Simulation summary

adsorbed SiC on Ru(10$\bar{1}$5)
functional: rev-vdW-DF2
shortest C-Ru distance (adsorbate C, surface Ru): 1.98 Å
shortest Si-Ru distance (adsorbate Si, surface Ru): 2.44 Å
r(C–Si) within the adsorbate: 2.00 Å